Simulation summary

Task: estimate the r²SCAN result for CuMnSbS4 in Imma, no. 74 (at 300 K).
Answer: phonon frequency at which cumulative κ_lat reaches 50% of the total 40 cm-1 and phonon frequency at which cumulative κ_lat reaches 90% of the total 91 cm-1

Task: estimate the r²SCAN result for Y4N2S3 in C2/m, no. 12 (at 600 K).
Answer: phonon frequency at which cumulative κ_lat reaches 50% of the total 70 cm-1 and phonon frequency at which cumulative κ_lat reaches 90% of the total 170 cm-1

Q: What does r²SCAN+rVV10 give for SiNF in Pmn21, no. 31 (at 300 K)?
A: The phonon frequency at which cumulative κ_lat reaches 50% of the total is 259 cm-1 and the phonon frequency at which cumulative κ_lat reaches 90% of the total is 511 cm-1.

Task: estimate the r²SCAN result for CuMg(SO4)2 in P21/c, no. 14 (at 300 K).
Answer: phonon frequency at which cumulative κ_lat reaches 50% of the total 63 cm-1 and phonon frequency at which cumulative κ_lat reaches 90% of the total 192 cm-1